| Formula | Space group | Case | Method | Remark | Result |
|---|---|---|---|---|---|
| rhombohedral barium titanium oxide | R3m | Mo substituting for Ba (Mo(Ba)) | r2SCAN | this charge state isn't settled | molybdenum Bader net charge at a total defect charge of +4 2.76 e; molybdenum Bader net charge at a total defect charge of +3 2.43 e; molybdenum Bader net charge at a total defect charge of +2 2.16 e; molybdenum Bader net charge at a total defect charge of +1 1.87 e; molybdenum Bader net charge at a total defect charge of -2 1.36 e |
| orthorhombic antimony(III) selenide | Pnma | Mo interstitial (Mo(i)) | r²SCAN+rVV10 | - | molybdenum Bader net charge at a total defect charge of +6 1.26 e; molybdenum Bader net charge at a total defect charge of +5 1.27 e; molybdenum Bader net charge at a total defect charge of +4 1.21 e; molybdenum Bader net charge at a total defect charge of +3 1.13 e; molybdenum Bader net charge at a total defect charge of -2 0.78 e; molybdenum Bader net charge at a total defect charge of -3 0.67 e |
| rock-salt PbSe | Fm-3m | Mo on Pb's site | r²SCAN+rVV10 | - | molybdenum Bader net charge at a total defect charge of +2 1.32 e; molybdenum Bader net charge at a total defect charge of +1 1.24 e |